Computed values

Cu₅Ag₄ (I4/mmm, no. 139) / DFT (r2SCAN) / states at the Fermi level 0.29 per eV per atom